1. rhombohedral MgNi4P2 (#166): r²SCAN Re(ε) at 633 nm 0.62, Im(ε) at 633 nm 17
2. tetragonal ordered SrIr2Sn0.5Ge1.5 (#115): r²SCAN Re(ε) at 633 nm -4.0, Im(ε) at 633 nm 14
3. Li2AuSn2 (I41/amd): r²SCAN Re(ε) at 633 nm 0.72, Im(ε) at 633 nm 7.4
4. tetragonal TiPt5Ga (#123): r²SCAN Re(ε) at 633 nm 16, Im(ε) at 633 nm 39
5. rhombohedral Nb2CS2 (#166): r2SCAN+rVV10 Re(ε) at 633 nm 9.8, Im(ε) at 633 nm 5.5
6. tetragonal YScMg14 (#123): r²SCAN Re(ε) at 633 nm -21, Im(ε) at 633 nm 18
7. rhombohedral Ti6CBi (#166): r²SCAN Re(ε) at 633 nm 4.1, Im(ε) at 633 nm 31
8. tetragonal Cu4AgZn8 (#139): r²SCAN Re(ε) at 633 nm -24, Im(ε) at 633 nm 30
9. Fe3Si (Pm-3m): r²SCAN Re(ε) at 633 nm -5.8, Im(ε) at 633 nm 32
10. rhombohedral Li8InO6 (#148): r²SCAN Re(ε) at 633 nm 1.5, Im(ε) at 633 nm 0.37
11. tetragonal AgAuIn2Se4 (#121): r2SCAN+rVV10 Re(ε) at 633 nm 7.8, Im(ε) at 633 nm 5.0
12. hexagonal CaInGa4 (#191): r²SCAN Re(ε) at 633 nm -28, Im(ε) at 633 nm 31
13. NbV2Al (P4/mmm): r²SCAN Re(ε) at 633 nm 8.6, Im(ε) at 633 nm 29
14. monoclinic La2Mo2Ge2C (#12): r²SCAN Re(ε) at 633 nm 7.1, Im(ε) at 633 nm 20
15. hexagonal Ti2VNi12Al (#187): r²SCAN Re(ε) at 633 nm -2.3, Im(ε) at 633 nm 41
16. hexagonal SrInGe (#194): r²SCAN Re(ε) at 633 nm 9.7, Im(ε) at 633 nm 16
17. tetragonal Ni2PtCu (#119): r²SCAN Re(ε) at 633 nm -13, Im(ε) at 633 nm 22
18. hexagonal YZnAl (#187): r²SCAN Re(ε) at 633 nm -3.1, Im(ε) at 633 nm 12
19. cubic Hf2ReRh (#225): r²SCAN Re(ε) at 633 nm -1.8, Im(ε) at 633 nm 25
20. hexagonal Sc6NiP2 (#189): r²SCAN Re(ε) at 633 nm 0.56, Im(ε) at 633 nm 12
21. orthorhombic Mg2CuSi (#38): r²SCAN Re(ε) at 633 nm 7.3, Im(ε) at 633 nm 16
22. hexagonal CaLaNi6Pd2B2 (#191): r²SCAN Re(ε) at 633 nm 1.8, Im(ε) at 633 nm 21
23. tetragonal TiCu2Zn3 (#123): r²SCAN Re(ε) at 633 nm -5.8, Im(ε) at 633 nm 14
24. W3RhB3 (Cmcm): r²SCAN Re(ε) at 633 nm 0.87, Im(ε) at 633 nm 29